Computed values

H2 adsorbed on β-Si3N4(0001) with 6.0 OH and 6.0 NH per nm², carrying the product of O-H* + MoO2Br2 → O-MoO2Br* + HBr (1.50 nm² cell) was studied in r2SCAN+rVV10 (remark: the reference surface relaxed to a lower form; the slab has a lower form), where its Δμ_z of the cell on adsorption, with z along the outward normal and positive meaning positive end outward equals 0.05 e Å, its shift in the adsorption energy due to zero-point vibrations equals 0.07 eV and its molar entropy of adsorption (harmonic) at 250 °C and 1 bar equals -78 J/(mol K).